DFT results

formula, symmetry, theory, theoretical density [g/cm3], energy relative to competing phases [meV per atom], cohesion energy [eV atom⁻¹], total density of states (TDOS) at E_F [per eV per atom]
V13Rh3, Amm2, DFT-r2SCAN, 7.63, 26, 5.08, 0.67